Simulation summary

Compound & Space group & Method & net magnetization [μ_B/atom] \\
\hline
BaFeS2 & C2/c & r2SCAN+rVV10 & 0.00 \\